Task: estimate the PBEsol ΔSCF on r2SCAN+rVV10 geometries result for an Ir atom (bonded to 9 C) of intact adsorbed (1,5-cyclooctadiene)(ethylcyclopentadienyl)iridium on 0.25 ML O(fcc)/Ir(111)-(2×2) (θ = 0.98 nm⁻²) (remark: its lab check passed, but had no case like this; less sure for a transition metal in a compound).
Answer: Ir 4f7/2 core-level binding energy (CLBE, Fermi-level reference, aligned to one measured peak) 61.46 eV and ΔBE(Ir 4f7/2) vs. the substrate peak 0.65 eV